Crystal & Case & Method & Remark & net Bader charge on the molecule [e] & Bond distance within the molecule [Å] & Largest atomic displacement u$_{max}$ (glass atoms only) [Å] & Deformation energy of the glass [eV] \\
\hline
densified glassy SiO$_{2}$ & one Cl2 molecule, static structure, most stable location in one simulation box, center-to-nearest-atom distance in undisturbed glass: 2.18 Å, shortest contact: Cl···O 2.44 Å & r2SCAN+rVV10 & the glass is a bond-switching model; for the intact gas, which may also react with the glass & -0.04 & 1.964 & 0.47 & 0.54 \\